At the r2SCAN+U+rVV10 level, the (110) surface of CuNbO3 in C2/m shows a γ_surf of 0.83 J/m². According to r2SCAN, a (111)-oriented surface of orthorhombic Ti6TaSnO in Pmn2_1 has a γ_surf of 2.05 J/m².